DFT results

formula & space group & system & method & remark & result \\
\hline
Sc$_{2}$MoO$_{5}$ & #12 & - & r²SCAN & - & calculated band gap 0.46 eV \\
Ti$_{3}$W$_{5}$Ru$_{2}$(103) slab & #123 & - & r²SCAN & - & work function 4.14 eV \\
NiHfSe$_{4}$ & #10 & - & r2SCAN+rVV10 & - & largest atomic moment 1.10 μB; magnetisation 0.02 T; size of the spin polarisation at Fermi level 16 % \\
NaLi$_{2}$B$_{3}$C$_{3}$(100) slab & #62 & - & r²SCAN & may be polar & surface energy 1.73 J/m² \\
Al$_{2}$Si & #11 & - & r²SCAN & - & formation energy 0.04 eV per atom \\
Zn3O2Te & Cmc21 & - & r2SCAN+rVV10 & - & density 6.29 g/cm³; energy above competing phases 141 meV/atom; cohesive energy 3.36 eV/atom \\
ZrC2N4 & C2/c & - & r2SCAN+rVV10 & - & magnetic moment 0.00 μB per atom \\
TiGa$_{2}$Sn$_{2}$ & #65 & without spin polarization & r²SCAN & - & formation energy -0.15 eV per atom \\